{"compound": "Ni in fcc Al (at the Σ3 (111)[1-10] coherent twin STGB)", "system": "1.21 solute atoms per nm²", "method": "RPBE", "remark": "the same calculation in r2SCAN missed its lab check; the solute's site lies off the boundary plane", "segregation energy from its most stable site in bulk Al (negative if bound) (most stable site) [eV]": 0.00}